DFT results

compound, system, theory, remark, "log10 of the reverse rate coefficient in s⁻¹ per surface site at 300 °C, for unit coverages of the reacting species"
the reaction Si2H6* → 2 SiH3* on Ru(0001) precovered with 2.5 acac per nm², "1.59 nm² cell, acac: acetylacetonate", harmonic transition-state theory on rev-vdW-DF2, this method missed its lab check on clean surfaces' barriers, 5.5